Ba3Y2OsO9 in P-3m1, 189Os Mössbauer spectrum
functional: r²SCAN
electric quadrupole interaction parameter eQV_zz for osmium: -1.44 mm/s
EFG V_zz (Os): -2.03 ×10²¹ V/m²
Os-site field-gradient asymmetry parameter: 0.00

glassy Se81Ga19
functional: r²SCAN
zero-frequency dielectric constant: 10.439

C2N3S3 in P2_1/c
functional: r2SCAN+rVV10 shifted to the HSE06 gap
α_dir(589 nm): 6.9 per μm

In4P4SZn in R3m, holes in the valence band
functional: r2SCAN with spin–orbit coupling
remark: The undoped crystal's own electrons and holes change the coefficient by 10 μV/K or more up to 10¹⁸ per cm³ at 900 K, and the second set's often at heavier doping and lower temperature too. Those values hang on the gap, and on giving electrons and holes the same relaxation time. r2SCAN usually makes a gap too narrow. HSE06 gives these bands a gap of 1.36 eV
max. power factor/τ (Seebeck magnitude ≥ 100 μV/K, T = 900 K): 21 ×10¹⁰ W/(m K² s)

Au6Ba12Ir in R-3, Ir-193 Moessbauer spectrometry
functional: r²SCAN
QS(Ir): -1.09 mm/s
EFG V_zz (Ir): -7.10 ×10²¹ V/m²
Ir-site field-gradient asymmetry parameter: 0.00

BaNiRh2 in R-3m
functional: r²SCAN
T_vis of a 10 nm film: 25 %

N2Sr2Zn in I4/mmm, point defect Eu_Sr, at the allowed chemical potentials that minimize its formation energy
functional: r2SCAN with HSE06 band edges
remark: further charges may be stable
defect formation energy E^f for a mid-gap Fermi level: 0.03 eV

La2MgMnO6 in R-3, for T = 600 K
functional: r2SCAN+U
median MFP of heat-carrying phonons: 1.0 nm
median group speed of heat-conducting phonon modes: 2.3 km/s
median relaxation time τ of the heat carriers: 0.56 ps

CuNiPd6 in C2/m
functional: r²SCAN
average QTAIM atomic volume of Ni: 11.1 Å^3
average QTAIM atomic volume of Pd: 15.1 Å^3
average QTAIM atomic volume of Cu: 11.3 Å^3

Ba4O10Zr3 in I4/mmm, point defect O_i, at the allowed chemical potentials that minimize its formation energy
functional: r2SCAN with HSE06 band edges
remark: further charges may be stable
formation energy at the VBM for charge state +2: 0.96 eV

Ir2MnPt in P4/mmm
functional: r2SCAN with spin–orbit coupling
MAE/V: 4.37 MJ/m³
magnetocrystalline anisotropy energy: 1.6 meV per magnetic atom

ScPd14Au in P4/mmm, 197Au Mössbauer spectrum
functional: r²SCAN
QS(Au): 0.26 mm/s
EFG V_zz (Au): 2.43 ×10²¹ V/m²
Au-site field-gradient asymmetry parameter: 0.00

IrNiRhZr in Pmmm
functional: r²SCAN
Ir quadrupolar coupling magnitude: 225 MHz
highest ν_NQR(Ir): 122 MHz

CuGeInSe4 in I-4
functional: GW (G0W0 from r2SCAN)
theoretical minimum vertical gap between the valence and conduction bands: 1.78 eV
theoretical energy gap including spin-orbit interaction: 1.71 eV
theoretical min. direct gap (incl. SOC): 1.71 eV
measured: CuGeInSe4 (tetragonal): band gap 1.3 eV

hafnium pyroarsenate in P2_1/c, point defect Al_Hf, at the allowed chemical potentials that minimize its formation energy
functional: r2SCAN with HSE06 band edges
remark: further charges may be stable
defect formation energy E^f for a mid-gap Fermi level: 0.64 eV

Cd2MgSe3 in Imm2
functional: r2SCAN+rVV10
√⟨u²⟩ per Cartesian component for Mg at 0 K: 0.061 Å
√⟨u²⟩ per Cartesian component for Cd at 0 K: 0.048 Å
√⟨u²⟩ per Cartesian component for Se at 0 K: 0.047 Å

S-terminated 211 MAX-type Ti2SC(0001) covered by Sb(0001)
functional: r2SCAN+rVV10
work of separation (WoS): 0.59 J/m2
W_adh (upper limit 2 × metal surface energy): 0.47 J/m2
wetting angle: 0 °

Ga4O15Sr6Y2 in C2, point defect Mg_Ga, growth environment most conducive to this defect, lattice site 4c (0.19, 0.07, 0.76)
functional: r2SCAN with HSE06 band edges
defect formation energy E^f for a mid-gap Fermi level: 0.41 eV

Bi3LaMg3 in R-3, point defect Zr_La
functional: HSE06
transition level ε(+1/0) measured from the VBM: 0.42 eV
transition level ε(+1/0) measured down from the CBM: 0.63 eV
transition level ε(0/-1) measured from the VBM: 0.89 eV
transition level ε(0/-1) measured down from the CBM: 0.16 eV

Fe2RhPt in I4/mmm
functional: r2SCAN with spin–orbit coupling
Fe orbital moment for magnetization along the c axis: 0.064 μB
local orbital moment on Fe for spin quantisation along the a axis: 0.058 μB

Ag3Au4Sn in I4/mmm, Au-197 Moessbauer spectrometry
functional: r²SCAN
QS(Au): -0.64 mm/s
EFG V_zz (Au): -5.37 ×10²¹ V/m²
Au-site field-gradient asymmetry parameter: 0.88

chalcopyrite copper indium ditelluride, point defect In_Cu
functional: DD-RSH-CAM
remark: further charges may be stable
transition level ε(+2/0) measured from the VBM: 0.96 eV
transition level ε(+2/0) measured down from the CBM: 0.38 eV

Ge2LaPaPt2 in P-3m1
functional: r²SCAN
EFG V_zz (Pt): 43.4 ×10²¹ V/m²
Pt-site field-gradient asymmetry parameter: 0.00

Al6O11Sr2 in Pnnm, electrons as charge carriers
functional: HSE06 with spin–orbit coupling
(S²σ/τ)_max at room temperature: 2.8 ×10¹⁰ W/(m K² s)
(S²σ/τ)_max at T = 600 K: 7.4 ×10¹⁰ W/(m K² s)
(S²σ/τ)_max at T = 900 K: 12 ×10¹⁰ W/(m K² s)